Simulation summary

r2SCAN gives Ti₂IrAg (P4/mmm, #123) (lattice fixed to that of Sc₂IrAg) a DOS near E_F (about ±0.2 eV) of 0.982 states/eV per atom and a ⟨v_F⟩ of 2.430 10⁵ m/s. LDA gives MnSeF (P3m1, #156) (+2.25% shear deformation between [112̄0] and [11̄00]) a net magnetic moment μ of 1.33 μB per atom.